Computed values

Formula; Symmetry; Case; lab value; Theory; Result
cubic RhPt3; Pm-3m; -; -; BEEF-vdW; average volume per atom 15.5 Å³/atom
tetragonal scheelite VBiO4; -; uniaxial [001] strain of +1%; unstrained VBiO4 (monoclinic scheelite): static permittivity = 68 (ceramic, at microwave frequency); DFT-r2SCAN; total (electronic + ionic) dielectric constant 83.8